Computed values

* Al₃NAs₂ (No. 119), at 12 GPa: r²SCAN volume 16.0 Å³ per atom